r²SCAN on HSE06 geometries gives a defect pair of zirconium at the aluminum position and zirconium at the aluminum position in wurtzite AlN (charge +1, spin 1/2, about Cs symmetry, nucleus: N with 2 Al at 1.85 to 1.87 Å and 2 Zr at 2.06 to 2.07 Å, 2.06 Å from the atom with the most spin) (remark: in a test radical the isotropic part was over 25% off the all-electron value) an isotropic ¹⁴N hyperfine coupling a of 1.20 MHz and an axial ¹⁴N hyperfine coupling b (A∥ = a + 2b) of 2.54 MHz.